Simulation summary

isotropic Eliashberg theory in r²SCAN predicts that In4AsSe3 (#139) has a Tc (isotropic Migdal–Eliashberg) of 3.5 K.
isotropic Eliashberg theory in r²SCAN predicts that Sn4In2NiY2 (#65) has a Tc (isotropic Migdal–Eliashberg) of 0.2 K.